## V_Se–Rh_Pt defect complex in free-standing 1L 1T-PtSe2
HSE06 hybrid DFT results
remark: such sites, shapes and spins missed their lab check
nearest-neighbor distance of the Rh atom (to Se) in the -1 charge state: 2.39 Å
Bader charge of the Rh atom in charge state -1: 0.28 e